compound & system & functional & remark & quadrupole coupling C_Q of ¹¹⁵In [MHz] \\
\hline
a-InGaZnO$_4$ (cooling rate 270 K/ps) & In atom (bonded to 6 O; 3.53 Å from the defect) at an O vacancy (charge 0; the missing O was bonded to 1 In, 1 Ga and 2 Zn; nearest metals Zn at 1.7 Å, Zn at 1.7 Å, Ga at 1.7 Å, In at 2.4 Å and In at 3.4 Å) & HSE06 on r²SCAN geometries & such values missed their lab check, which had only other elements; a learned potential made the glass; includes a lasting rearrangement of the glass; the sign means little, as η is near 1 & -187 \\